PBEsol gives HfTi3Si2C6 (space group P3m1) (+0.75% biaxial strain in the (0001) plane) a strain energy of 1.395 meV/atom and an average of the two in-plane principal stresses (tension taken as positive) of 2.375 GPa.
r2SCAN+D3(BJ) predicts that LaH2I (space group R-3m, No. 166) ([11-20], [1-100] shear strain component = +3%) has a strain energy of 2.176 meV/atom and a shearing stress of 1.119 GPa.
PET-OMAD-S+D3(BJ) (machine-learned potential) gives WIn6O12 (space group R-3, No. 148) (+3% biaxial strain parallel to (0001), zero out-of-plane strain) a strain energy of 22.80 meV/atom and an average of the two in-plane principal stresses (tension taken as positive) of 9.271 GPa.
MACE-MPA-0 (machine-learned potential) gives TaLaCa2O6 (space group R-3, No. 148) (under biaxial strain of -0.8% in the (0001) plane) a strain energy of 1.649 meV/atom and an average of the two in-plane principal stresses (tension taken as positive) of -2.256 GPa.
r2SCAN gives SnLiAs (space group R-3m, No. 166) (under biaxial strain of -1% in the (10-10) plane) a strain energy of 1.094 meV/atom and an average of the two in-plane principal stresses (tension taken as positive) of -0.822 GPa.
GFN1-xTB (tight binding) predicts that cooperite (PtS) (uniaxial strain ε = -1.5% along [100]) has a strain energy of 0.807 meV/atom and a uniaxial stress σ (positive in tension) of -0.876 GPa.
PBEsol gives YAgSn2S4 (space group P2/m) (-1% uniaxial strain along [001]) a strain energy of 0.475 meV/atom and a uniaxial stress σ (positive in tension) of -0.679 GPa.
PBEsol gives Zn2CaSrCl8 (space group I-4, No. 82) ([001], [110] shear strain component = +3.6%) a strain energy of 1.240 meV/atom and a shearing stress of 0.465 GPa.
PET-OMAD-S (machine-learned potential) gives AlGaIn2O6 (space group P-6m2, No. 187) (under biaxial strain of +1.6% in the (0001) plane) a strain energy of 5.392 meV/atom and an average of the two in-plane principal stresses (tension taken as positive) of 4.647 GPa.
rigid-ion Morse (force field) predicts that Mg2BaO3 (space group Immm, No. 71) (under biaxial strain of +1.6% in the (100) plane) has a strain energy of 2.579 meV/atom and an average of the two in-plane principal stresses (tension taken as positive) of 1.979 GPa.
EAM (force field) predicts that AuFe4Zr (space group F-43m, No. 216) (-1.5% biaxial strain parallel to (001), zero out-of-plane strain) has a strain energy of 9.011 meV/atom and an average of the two in-plane principal stresses (tension taken as positive) of -7.355 GPa.
MACE-MPA-0 (machine-learned potential) predicts that InTe-II (under biaxial strain of +1.2% in the (111) plane) has a strain energy of 1.285 meV/atom and an average of the two in-plane principal stresses (tension taken as positive) of 0.544 GPa.